Pd2ZnIn [Fm-3m], neutral Zn vacancy, 32-atom cell, from the pure elements | DFT-PBEsol | formation energy: 1.41 eV
Zn$_2$AlNO$_2$ [Cmc2$_1$, orthorhombic], substitutional Ga on the Al site ($\mathrm{Ga_{Al}}$), 1 out of 6 | DFT-PBEsol | substitution energy: 2.19 eV
Ag$_2$CuAsO$_4$ [P1, triclinic], substitutional K on the Ag site ($\mathrm{K_{Ag}}$) (8-fold site), 1 out of 10 | DFT-r2SCAN (remark: doubtful: the result may have an error that comes from the set-up or the analysis) | average distance from the impurity site to the 8 nearest atoms: 2.864 angstrom
RuPt [P4/nmm, tetragonal], substitutional Al on the Pt site ($\mathrm{Al_{Pt}}$), 1 out of 16 | DFT-r2SCAN | cell length a: 2.711 angstrom | c lattice constant: 7.815 angstrom | average distance from the impurity site to the 12 nearest atoms: 2.753 angstrom | relative change in volume per atom: -0.246 %
LaIrAl$_2$ [R3m, rhombohedral], (11-20) face, 10.9 Å thick | vdW-DF | DOS within ~0.2 eV of E$_F$: 0.564 states/eV per atom
WMo$_2$VTe$_8$ [P-6m2, hexagonal] | DFT (LDA) (remark: doubtful: the moment doesn't fit the electron count, so bands are partly filled on this k-mesh) | theoretical energy gap between occupied and unoccupied states: 0.000 eV
Cu2CrSe4, Bi substituting for Cu in a sheet, 1 in 8 | DFT-HSE06 | theoretical maximum gap around the Fermi energy: 0.522 eV | net magnetic moment of the simulation cell (spin only): 2 μ_B | maximum site-projected spin moment: 2.216 μ_B
BaSrYTaO$_6$ [I-4, tetragonal] | mBJ | m$_e$*: 0.91 m0